Calculated properties

According to r²SCAN, KNaLiTlF6 (space group No. 4) has a modulus of rigidity of 16 GPa and a Young modulus of 42 GPa. According to evGW0, YIn2(BO3)3 (space group No. 165) has a calculated E_gap of 6.46 eV. At the r²SCAN level, Li5V12O30 (space group No. 12) shows a bulk modulus B0 of 97 GPa. According to r²SCAN, CsIr6Zn4As2 (space group P4/mmm) has a bulk modulus B0 of 89 GPa. At the r²SCAN level, Al4BiSb3 (space group No. 121) shows a density ρ of 4.70 g/cm³, an E_hull (compound itself excluded from the hull) of 3 meV/atom and a cohesive energy Ec of 3.24 eV atom⁻¹. At the r2SCAN+rVV10 level, Sr2GaAl (space group Amm2) shows a modulus of rigidity of 18 GPa and a Young modulus of 46 GPa. At the r2SCAN+rVV10 level, Ba4Hf3O9F2 (space group No. 129) shows a minimum splitting between the top two valence bands near the VBM of 0.00 eV, a hole effective mass in the lightest direction of 1.20 mₑ, an abs(Ev↑ − Ev↓) of 0.00 eV and an energy separation to the next band at the valence band maximum of 0.00 eV. Measurements on AlF3 (R-3c) find a band gap of 11.0 eV (approximate value). At the HSE06 level, α-AlF3 (space group No. 167) shows a calculated E_gap of 10.53 eV. According to HSE06+D3, K2O (space group No. 166) has a net magnetization of 0.00 μB per atom. At the r2SCANh level, Ta7V7MoPoO40 (space group No. 8) shows a V/N of 16.3 A^3/atom. At the DD-RSH-CAM with spin-orbit coupling level, Sc3Ge6SbTe12 (space group No. 2) shows a calculated difference between the lowest direct and fundamental band gaps (E_dir − Eg) in DD-RSH-CAM of 0.05 eV. According to r2SCAN+rVV10, CsLi3Ba4Sb3 (space group No. 187) (remark: the magnetic order is undecided) has a net magnetization of 0.14 μB per atom.